Within r2SCAN+U, Na2SrUBr8 (P2/m) is found to have a me* (DOS) of 7.5 m_e, a Nc at room temperature of 5.2e+20 per cm³, a spacing of the two lowest conduction bands in the spin channel of the CBM of 0.00 eV, an absolute energy difference between the majority- and minority-spin conduction band edges of 1.01 eV, a hole effective mass mp* of 7.8 m_e and a DOS effective mass m*_DOS (holes) of 4.2 m_e. potassium ferrate (K2FeO4) (Pnma) was studied in r2SCAN+U, where its me* (DOS) equals 12 m_e, its Nc at room temperature equals 1e+21 per cm³, its spacing of the two lowest conduction bands in the spin channel of the CBM equals 0.00 eV, its hole effective mass mp* equals 12 m_e, its DOS effective mass m*_DOS (holes) equals 17 m_e and its effective valence band density of states (300 K) equals 1.8e+21 per cm³. PbZrGeO5 (C2/c) was studied in DFT-r2SCAN, where its me* (DOS) equals 2.8 m_e, its Nc at room temperature equals 1.2e+20 per cm³, its CB1–CB2 separation equals 0.57 eV, its hole effective mass mp* equals 1.1 m_e, its DOS effective mass m*_DOS (holes) equals 1.2 m_e and its effective valence band density of states (300 K) equals 3.5e+19 per cm³. Within r2SCAN+rVV10, CsCaSb (P4/nmm) is found to have a me* (DOS) of 0.54 m_e, a Nc at room temperature of 9.8e+18 per cm³, a CB1–CB2 separation of 0.15 eV, a hole effective mass mp* of 3.3 m_e, a DOS effective mass m*_DOS (holes) of 8.9 m_e and an effective valence band density of states (300 K) of 6.6e+20 per cm³. Within r2SCAN+rVV10, AcPuN2I (P2_1/m) is found to have a me* (DOS) of 20 m_e, a Nc at room temperature of 2.2e+21 per cm³, a spacing of the two lowest conduction bands in the spin channel of the CBM of 0.00 eV, a hole effective mass mp* of 9.1 m_e, a DOS effective mass m*_DOS (holes) of 7.0 m_e and an effective valence band density of states (300 K) of 4.6e+20 per cm³. Li3ScF6 (P-3c1) was studied in DFT-r2SCAN, where its me* (DOS) equals 13 m_e, its Nc at room temperature equals 1.1e+21 per cm³, its CB1–CB2 separation equals 0.00 eV, its hole effective mass mp* equals 14 m_e, its DOS effective mass m*_DOS (holes) equals 13 m_e and its effective valence band density of states (300 K) equals 1.2e+21 per cm³. Within DFT-r2SCAN, Ca3Ga4O9 (Cmm2) is found to have a me* (DOS) of 0.38 m_e, a Nc at room temperature of 5.9e+18 per cm³, a CB1–CB2 separation of 1.46 eV, a hole effective mass mp* of 5.9 m_e, a DOS effective mass m*_DOS (holes) of 6.1 m_e and an effective valence band density of states (300 K) of 3.8e+20 per cm³. Within DFT-r2SCAN, Tl2Ag5F12 (P-1) is found to have a me* (DOS) of 0.60 m_e, a Nc at room temperature of 1.2e+19 per cm³, a spacing of the two lowest conduction bands in the spin channel of the CBM of 0.24 eV, a hole effective mass mp* of 31 m_e, a DOS effective mass m*_DOS (holes) of 22 m_e and an effective valence band density of states (300 K) of 2.6e+21 per cm³. Na2Pb2USe6 (C2/m) was studied in r2SCAN+rVV10, where its me* (DOS) equals 32 m_e, its Nc at room temperature equals 4.5e+21 per cm³, its CB1–CB2 separation equals 0.19 eV, its hole effective mass mp* equals 0.85 m_e, its DOS effective mass m*_DOS (holes) equals 2.2 m_e and its effective valence band density of states (300 K) equals 8e+19 per cm³. Within DFT-r2SCAN, KBaBP2O8 (Cc) is found to have a me* (DOS) of 0.57 m_e, a Nc at room temperature of 1.1e+19 per cm³, a CB1–CB2 separation of 1.07 eV, a hole effective mass mp* of 47 m_e, a DOS effective mass m*_DOS (holes) of 27 m_e and an effective valence band density of states (300 K) of 3.6e+21 per cm³. Within r2SCAN+rVV10, HgSnI2 (R3m) is found to have a me* (DOS) of 0.31 m_e, a Nc at room temperature of 4.4e+18 per cm³, a CB1–CB2 separation of 0.73 eV, a hole effective mass mp* of 0.49 m_e, a DOS effective mass m*_DOS (holes) of 0.52 m_e and an effective valence band density of states (300 K) of 9.3e+18 per cm³. Na6CdI8 (Fm-3m) was studied in r2SCAN+rVV10, where its me* (DOS) equals 0.44 m_e, its Nc at room temperature equals 7.4e+18 per cm³, its CB1–CB2 separation equals 1.71 eV, its hole effective mass mp* equals 3.6 m_e, its DOS effective mass m*_DOS (holes) equals 10 m_e and its effective valence band density of states (300 K) equals 7.9e+20 per cm³. γ-ammonium hexafluorosilicate was studied in r2SCAN+rVV10, where its me* (DOS) equals 0.55 m_e, its Nc at room temperature equals 1e+19 per cm³, its CB1–CB2 separation equals 1.71 eV, its hole effective mass mp* equals 25 m_e, its DOS effective mass m*_DOS (holes) equals 27 m_e and its effective valence band density of states (300 K) equals 3.5e+21 per cm³. Within r2SCAN+rVV10, YMnInTe3 (P2_1/m) is found to have a me* (DOS) of 1.2 m_e, a Nc at room temperature of 3.3e+19 per cm³, a spacing of the two lowest conduction bands in the spin channel of the CBM of 0.04 eV, a hole effective mass mp* of 0.39 m_e, a DOS effective mass m*_DOS (holes) of 0.62 m_e and an effective valence band density of states (300 K) of 1.2e+19 per cm³. Within DFT-r2SCAN, AlN (Fm-3m) is found to have a me* (DOS) of 0.87 m_e, a Nc at room temperature of 2e+19 per cm³, a CB1–CB2 separation of 0.44 eV, a hole effective mass mp* of 0.99 m_e, a DOS effective mass m*_DOS (holes) of 3.1 m_e and an effective valence band density of states (300 K) of 1.4e+20 per cm³. Zn4SeS3 (R3m) was studied in DFT-r2SCAN, where its me* (DOS) equals 0.18 m_e, its Nc at room temperature equals 2e+18 per cm³, its CB1–CB2 separation equals 0.98 eV, its hole effective mass mp* equals 0.90 m_e, its DOS effective mass m*_DOS (holes) equals 2.1 m_e and its effective valence band density of states (300 K) equals 7.5e+19 per cm³.